Simulation summary

Within r²SCAN with HSE06 band edges, the N_C defect in 15R-SiC (3a position with (x, y, z) = (0, 0, 0.58)) is found to have a transition level above valence band (+1/0) of 2.81 eV and a transition level below conduction band (+1/0) of 0.05 eV. As measured, SiC (15R, R3m) has a defect level below the conduction band of 0.052 eV (for N, donor) and a defect level below the conduction band of 64 meV (for N, donor, hexagonal-like site, photoluminescence).
the (010) Mg₃CdO₄ surface (Pmn2₁) (outermost layer MgCdO, subsurface O) was studied in r²SCAN, where its surface energy equals 1.2 J/m².
The Prᵢ defect in λ-PrBO₃ was studied in r²SCAN with HSE06 band edges (remark: 4f levels left out), where its transition level above valence band (+3/+2) equals 3.94 eV, its transition level below conduction band (+3/+2) equals 2.40 eV, its transition level above valence band (+2/+1) equals 4.66 eV, its transition level below conduction band (+2/+1) equals 1.68 eV, its transition level above valence band (+1/0) equals 4.88 eV and its transition level below conduction band (+1/0) equals 1.47 eV.
the (001) MgRuSn₄ surface (I4/mcm) (outermost layer a half layer of Mg, subsurface 2 Sn) was studied in r²SCAN, where its outer atoms move out from slab middle (Mg) equals -0.33 Å.
Within r²SCAN with HSE06 band edges, P on S's site in chalcopyrite AgAlS2 (I-42d) (in the growth that favours it most) is found to have a formation energy with Fermi level in mid gap of 1.15 eV.
Within r²SCAN with HSE06 band edges, the V_Ga defect in chalcopyrite GaAlP₂ (remark: further charges may be stable) is found to have a transition level above valence band (+3/+1) of 0.56 eV, a transition level below conduction band (+3/+1) of 1.72 eV, a transition level above valence band (+1/-1) of 1.03 eV, a transition level below conduction band (+1/-1) of 1.25 eV, a transition level above valence band (-2/-3) of 1.70 eV and a transition level below conduction band (-2/-3) of 0.59 eV.
the (100) Ca₂YGaTe₅ surface (Cmc2₁) (outermost layer Ca₂YGaTe₅, subsurface Ca₂YGaTe₅, from the bulk band edges) was studied in HSE, where its electron affinity equals 4.0 eV.
Within r²SCAN, the (100) BaTi₆O₁₃ surface (P1̄) (outermost layer O, subsurface O and TiO) is found to have a surface energy of 0.8 J/m².
Zr₆FeTe₂ (P6̄2m) was studied in r²SCAN, where its net magnetic moment equals 0.1 μB per atom.
Within r²SCAN+rVV10 with HSE06 band edges, the Sᵢ defect in 2H-SnS₂ is found to have a unpaired electrons (charge +4) of 0.00, a unpaired electrons (charge +3) of 1, a unpaired electrons (charge +2) of 0.00, a unpaired electrons (charge +1) of 1 and a unpaired electrons (charge 0) of 0.00.
Within r²SCAN, the (100) Ba₂Sn₃O₈ surface (C2/m) (outermost layer Ba, subsurface O, from the bulk band edges) is found to have an ionization potential of 3.2 eV.
Within r²SCAN, the (001) Mg₂CoIr₅B₂ surface (P4/mbm) (outermost layer a half layer of Mg₂CoB₂, subsurface 5 Ir) is found to have a work function of 4.0 eV.
Within r²SCAN, a chemically disordered alloy of InP₀.₇₅V₀.₂₅O₄ (Cmcm) is found to have a formation energy of -2.3 eV per atom.
the (001) BiMoO₄F surface (C2/m) (outermost layer O, subsurface Mo) was studied in r²SCAN, where its computed gap at face equals 3.56 eV.
the (011) K₂LiAlP₂ surface (Ibam) (outermost layer P, subsurface K, from the bulk band edges) was studied in r²SCAN, where its electron affinity equals 1.6 eV.
Within r²SCAN, a chemically disordered alloy of La₀.₂₀₈In₁.₇₉₂O₃ (Ia3̄) is found to have a mean nearest neighbour distances (In–O) of 2.20 Å and a mean nearest neighbour distances (La–O) of 2.38 Å.